Calculated properties

| crystal | system | method | remark | initial-state indium 1s core-electron binding energy minus its mean value in the film without defects [eV] | initial-state ΔBE(In 1s) vs. the same atom without the defect [eV] |
|---|---|---|---|---|---|
| In₂O₃ (amorphous) | In atom (bonded to 6 O; 3.67 Å from the defect) at interstitial H (charge -1; as a hydroxyl; nearest metals In at 2.2 Å, In at 2.4 Å, In at 2.5 Å, In at 3.0 Å and In at 3.4 Å) | DFT-r2SCAN | not checked against measurements; a learned potential made the glass; it may ionize in a larger cell; metals trap two of the electrons, and in HSE06 such forms are almost never as stable as charge +1; without the cell's charged background, about 0.2 eV higher per unit of positive charge; with the core hole its sign may differ | -0.24 | -0.27 |
| indium gallium oxide (amorphous, 1 In per 1 Ga) | In atom (bonded to 6 O; to 5 O without the defect; 2.53 Å from the defect) at interstitial H (charge -1; as a hydroxyl; nearest metals In at 2.4 Å, Ga at 2.5 Å, In at 2.5 Å, In at 2.7 Å and Ga at 3.0 Å) | DFT-r2SCAN | not checked against measurements; a learned potential made the glass; metals trap two of the electrons, and in HSE06 such forms are almost never as stable as charge +1; includes a lasting rearrangement of the glass; without the cell's charged background, about 0.2 eV higher per unit of positive charge; with the core hole its sign may differ | -0.39 | -0.25 |
| indium gallium oxide (amorphous, 1 In per 2 Ga) | In atom (neighbours O at 2.06, 2.06, 2.08 and 2.10 Å; nearest metal Ga at 3.09 Å; 3.54 Å from the defect) at an O vacancy (charge +2; the missing O was bonded to 4 In; nearest metals In at 2.0 Å, In at 2.2 Å, In at 2.5 Å, Ga at 3.2 Å and In at 3.5 Å) | DFT-r2SCAN | not checked against measurements; a learned potential made the glass; includes a lasting rearrangement of the glass; without the cell's charged background, about 0.2 eV higher per unit of positive charge; with the core hole its sign may differ | 0.44 | 0.59 |
| InGaZnO₄ (amorphous) | In atom (bonded to 6 O; 2.61 Å from the defect) at an O vacancy holding two H (charge +2; as one H on metal and a hydroxyl; the missing O was bonded to 2 Ga and 1 Zn; nearest metals Ga at 2.0 Å, Zn at 2.1 Å, Ga at 2.5 Å, Ga at 3.1 Å and In at 3.4 Å) | DFT-r2SCAN | not checked against measurements; a learned potential made the glass; without the cell's charged background, about 0.2 eV higher per unit of positive charge; with the core hole its sign may differ | 0.30 | 0.08 |
| indium zinc oxide (amorphous, 1 In per 5 Zn) | In atom (bonded to 5 O; 3.21 Å from the defect) at interstitial H (charge -1; as a hydroxyl; nearest metals Zn at 2.3 Å, Zn at 2.3 Å, Zn at 2.6 Å, Zn at 2.7 Å and Zn at 2.9 Å) | DFT-r2SCAN | not checked against measurements; a learned potential made the glass; it may ionize in a larger cell; metals trap two of the electrons, and in HSE06 such forms are almost never as stable as charge +1; without the cell's charged background, about 0.2 eV higher per unit of positive charge; with the core hole its sign may differ | -0.48 | 0.09 |
| indium gallium oxide (amorphous, 3 In per 1 Ga) | In atom (bonded to 5 O; 3.93 Å from the defect) at an O vacancy holding one H (charge -1; as H on metal; the missing O was bonded to 3 In and 1 Ga; nearest metals Ga at 1.3 Å, In at 1.7 Å, In at 2.6 Å, In at 2.6 Å and In at 3.7 Å) | DFT-r2SCAN | not checked against measurements; a learned potential made the glass; metals trap two of the electrons, and in HSE06 such forms are almost never as stable as charge +1; without the cell's charged background, about 0.2 eV higher per unit of positive charge; with the core hole its sign may differ | 0.18 | 0.01 |
| amorphous In-Ga-Zn oxide (In:Ga:Zn = 10:1:1) | In atom (bonded to 5 O; to 6 O without the defect; 3.89 Å from the defect) at an O vacancy (charge +2; the missing O was bonded to 2 In and 1 Zn; nearest metals In at 2.1 Å, Zn at 2.2 Å, In at 2.6 Å, In at 3.3 Å and In at 3.4 Å) | DFT-r2SCAN | not checked against measurements; a learned potential made the glass; without the cell's charged background, about 0.2 eV higher per unit of positive charge; with the core hole its sign may differ | 0.02 | 0.31 |
| amorphous In-Ga-Zn oxide (In:Ga:Zn = 4:2:3) | In atom (bonded to 5 O; 3.80 Å from the defect) at an O vacancy (charge 0; the missing O was bonded to 3 In; nearest metals In at 1.5 Å, In at 2.1 Å, In at 2.5 Å, Zn at 2.8 Å and Zn at 3.3 Å) | DFT-r2SCAN | not checked against measurements; a learned potential made the glass; with the core hole its sign may differ | 0.24 | 0.10 |